Compound; Symmetry; Functional; Formation energy [eV atom⁻¹]
tetragonal Ag₃Ca₅; I4/mcm; r2SCAN; -0.26
triclinic C₁₃H₁₃BrO₃S; P-1; r2SCAN+rVV10; -0.23
monoclinic NpLaSr₂P₄; P2/m; r2SCAN+rVV10; -1.38
orthorhombic Ga₃CuZr₂; Fmmm; r2SCAN; -0.57
tetragonal Ni₂BaP₄; -; r2SCAN; -0.76
orthorhombic UAgTlTe₃; Cmcm; r2SCAN+rVV10; -0.66
Ti2PtCu; I4/mmm; r2SCAN; -0.54
ErTc2; P63/mmc; r2SCAN; -0.26